Computed values

[r2SCAN on HSE06 geometries] θ-Al2O3 [C2/m, monoclinic], Ga–F complex (GaAl–FO), charge 0, spin 1/2, on the Al site with 4 O at a mean 1.77 Å and the O site with 3 Al at a mean 1.83 Å, about Cs symmetry, nucleus: F with 2 Al at 1.85 Å, part of the defect, 2.21 Å from the atom with the most spin (remark: this charge is never the stable one; in a test radical the isotropic part was over 25% off the all-electron value): ¹⁹F isotropic hyperfine interaction A_iso = 1451 MHz, anisotropic hf coupling A_aniso of ¹⁹F (A∥ = A_iso + 2A_aniso) = 113 MHz
[PBEsol on HSE06 geometries] 4H-SiC [P63mc, hexagonal], F–C complex (FC–CSi), 4H polytype, charge +2, spin 1/2, on the hexagonal site of Si and the quasi-cubic site of C, about Cs symmetry, nucleus: F with 2 Si at 1.89 Å, part of the defect, 2.7 Å from the atom with the most spin (remark: in a test radical the isotropic part was over 25% off the all-electron value): ¹⁹F isotropic hyperfine interaction A_iso = 736 MHz, anisotropic hf coupling A_aniso of ¹⁹F (A∥ = A_iso + 2A_aniso) = 3.99 MHz